{"formula": "rutile SnO2", "case": "C-on-O substitution (C_{O}), charge -1, spin 1/2, about C2v symmetry, nucleus: Sn with 6 O at 1.99 to 2.08 Å, 4.72 Å from the atom with the most spin", "xc": "HSE06 hybrid DFT", "remark": "the isotropic part lacks core polarization", "A(¹¹⁹Sn) principal value (smallest in magnitude) [MHz]": 37.9, "intermediate-magnitude principal value of the ¹¹⁹Sn hyperfine tensor [MHz]": 38.2, "largest-magnitude principal value of the ¹¹⁹Sn hyperfine tensor [MHz]": 40.3}